Q: What does PBEsol give for O$_2$Si in I4$_1$/amd, no. 141 (remark: doubtful)?
A: The total energy with respect to the C2/c structure is 92.82 meV per atom.

Task: estimate the PBE+D3(BJ) result for ilmenite-type GeMgO$_3$ in R$\bar{3}$, no. 148 (remark: doubtful: it includes the strain energy of another functional's geometry).
Answer: total energy with respect to the C2/c structure -37.71 meV per atom